{"compound": "supported 2-atom Ir cluster on hydroxylated m-HfO₂(1̄11) bearing 2.3 terminal and 2.3 bridging OH groups per square nanometre", "system": "minimum-energy geometry found, adsorbate–surface reaction allowed", "method": "HSE06+D3(BJ)//r2SCAN+rVV10", "remark": "the same calculation in r2SCAN+rVV10 missed its lab check; it reacts with the surface, and a lower structure may well be missing", "energy gain per atom on clustering of isolated adatoms (positive if clustering is favorable) [eV]": 0.26}
{"compound": "Re_6 on clean RuAl(110)", "system": "lowest-energy structure found, unreacted with the surface", "method": "PBEsol", "remark": "the same calculation in r2SCAN+rVV10 missed its lab check", "energy gain per atom on clustering of isolated adatoms (positive if clustering is favorable) [eV]": 0.85, "detachment energy of one atom to an isolated adatom [eV]": 1.46, "E_form per atom (vs. bulk metal) [eV]": 1.42, "E_bind per atom, free-atom reference (positive = stable) [eV]": 7.36, "binding energy relative to separate adsorbed clusters of 4 and 2 atoms (positive if bound) [eV]": 1.50, "binding energy relative to separate adsorbed clusters of 3 and 3 atoms (positive if bound) [eV]": 2.75}
{"compound": "2-atom Ir cluster adsorbed on Cl-passivated Si(100)-2×1, one Cl bonded to every dimer atom", "system": "minimum-energy geometry found, adsorbate–surface reaction allowed", "method": "HSE06+D3(BJ)//r2SCAN+rVV10", "remark": "the same calculation in r2SCAN+rVV10 missed its lab check; an atom lies within the surface; the lowest form lies wholly beneath the top layer; it reacts with the surface, and a lower structure may well be missing", "energy gain per atom on clustering of isolated adatoms (positive if clustering is favorable) [eV]": 0.82}
{"compound": "Al_4 adsorbed on TMS-functionalized α-cristobalite SiO₂(101) (2.4 O-TMS and 2.4 OH groups per nm²)", "system": "lowest-energy structure found, unreacted with the surface", "method": "rev-vdW-DF2", "remark": "the same calculation in r2SCAN+rVV10 missed its lab check; may include a change of the surface itself; an atom lies within the surface; includes the cost of raising sunken adatoms to the surface; rests on an intact structure that is metastable against reacting with the surface", "energy gain per atom on clustering of isolated adatoms (positive if clustering is favorable) [eV]": 0.92, "detachment energy of one atom to an isolated adatom [eV]": 1.64}
{"compound": "4-atom Mo nanocluster on adsorbate-free beta-Si₃N₄(0001)", "system": "lowest-energy structure found, unreacted with the surface", "method": "PBEsol", "remark": "the same calculation in r2SCAN+rVV10 missed its lab check; an atom lies within the surface; the intact adatom is only metastable; the surface is metastable, as it has a lower form", "energy gain per atom on clustering of isolated adatoms (positive if clustering is favorable) [eV]": 0.18}
{"compound": "Zn_2 on clean TaC(100)", "system": "lowest-energy structure found, unreacted with the surface", "method": "PBEsol", "remark": "the same calculation in r2SCAN+rVV10 missed its lab check", "energy gain per atom on clustering of isolated adatoms (positive if clustering is favorable) [eV]": 0.30, "detachment energy of one atom to an isolated adatom [eV]": 0.61, "E_form per atom (vs. bulk metal) [eV]": 0.62, "E_bind per atom, free-atom reference (positive = stable) [eV]": 0.96}
{"compound": "4-atom Nb cluster on the bare, p(2×2)-reconstructed Ge(100) surface with buckled dimers", "system": "lowest-energy structure found, unreacted with the surface", "method": "PBEsol", "remark": "the same calculation in r2SCAN+rVV10 missed its lab check; may include a change of the surface itself; an atom lies within the surface; the flat form isn't level", "energy gain per atom on clustering of isolated adatoms (positive if clustering is favorable) [eV]": 0.39}
{"compound": "Al_4/1T-HfS₂ (monolayer)", "system": "lowest-energy structure found, unreacted with the surface", "method": "PBEsol", "remark": "the same calculation in r2SCAN+rVV10 missed its lab check", "energy gain per atom on clustering of isolated adatoms (positive if clustering is favorable) [eV]": 0.04, "detachment energy of one atom to an isolated adatom [eV]": 0.25, "E_form per atom (vs. bulk metal) [eV]": 0.92, "E_bind per atom, free-atom reference (positive = stable) [eV]": 2.89, "binding energy relative to separate adsorbed clusters of 2 and 2 atoms (positive if bound) [eV]": 0.46}